Computed values

Compound, Space group, System, Method, Remark, Effective mass of electrons [m_e]
Mn2La2O7, No. 227, constrained to the Y2Mn2O7 lattice, r²SCAN+rVV10, -, 1.06
MoV2O8, -, "two-dimensional crystal, uniaxially strained by -0.5% along a shortest lattice vector", r²SCAN, -, 1.01
Al3PAs2, P3m1, -, PBEsol, -, 0.32
ordered Ge0.5Si2.5N4, No. 6, under biaxial strain of -1% in the (010) plane, GFN1-xTB (tight binding), -, 0.86
1T-HfS2, No. 164, +1.12% shear deformation between [1-100] and [0001], PBE+D3(BJ), doubtful, 0.55
AlN, No. 216, -, WC, -, 0.36
ordered Mg0.5Zn0.5In2O4, No. 216, -, PBEsol, -, 0.20
ordered Ca0.5Sr0.5HfO3, No. 38, -, mBJ, -, 0.65
ordered Sn0.5Si0.5O2, No. 3, -, PBE, -, 0.52
GaAl2N3, P3m1, "+1.5% biaxial strain in the (10-10) plane, other dimensions held", PBE+D3(BJ), -, 0.24
ordered AlTa0.5Nb0.5N2O, No. 1, under biaxial strain of +2% in the (001) plane, PBE, -, 2.58
YLa3O6, No. 8, -, r²SCAN, -, 1.25